Calculated properties

compound, symmetry, system, functional, remark, nearest-neighbor Ta–As distance (4 As atoms) [Å], Ta–As stretching force constant for the 4 nearest As neighbors [eV/Å²]
zinc-blende InAs, F-43m, "Ta on In's site, charge +2", DFT-HSE06, "from a small supercell, whose images affect the defect strongly", 2.49, 8.7
AlAs, -, "Ta_Al, neutral charge state, spin magnetic moment 2 μB", DFT-PBEsol, -, 2.51, 9.1
zinc-blende GaAs, F-43m, "Ta on Ga's site, neutral, 2 unpaired electrons", DFT-r2SCAN, -, 2.52, 9.2